Calculated properties

BaCa2As2 in P-3m1 was studied in r2SCAN+rVV10, where its electron density of states mass equals 1.4 m_e, its effective density of conduction states at 300 K equals 4e+19 per cm³, its distance to the next conduction band equals 1.30 eV, its hole mass equals 1.7 m_e, its hole density of states mass equals 2.9 m_e and its effective density of valence states at 300 K equals 1.2e+20 per cm³. NiAu₂InO₆ in C2/c was studied in r2SCAN+U, where its electron density of states mass equals 6.5 m_e, its effective density of conduction states at 300 K equals 4.2e+20 per cm³, its distance to the next conduction band of its spin equals 0.00 eV, its hole mass equals 2.2 m_e, its hole density of states mass equals 6.1 m_e and its effective density of valence states at 300 K equals 3.8e+20 per cm³. C₅H₁₀N₁₀O₂ in P1̄ was studied in r2SCAN+rVV10, where its electron density of states mass equals 8.9 m_e, its effective density of conduction states at 300 K equals 6.6e+20 per cm³, its distance to the next conduction band equals 0.04 eV, its hole mass equals 15 m_e, its hole density of states mass equals 7.2 m_e and its effective density of valence states at 300 K equals 4.9e+20 per cm³. Rb₂TcI₄Cl₂ in C2/m was studied in r2SCAN+rVV10, where its electron density of states mass equals 7.8 m_e, its effective density of conduction states at 300 K equals 5.5e+20 per cm³, its distance to the next conduction band of its spin equals 0.04 eV, its hole mass equals 0.86 m_e, its hole density of states mass equals 1.4 m_e and its effective density of valence states at 300 K equals 4e+19 per cm³.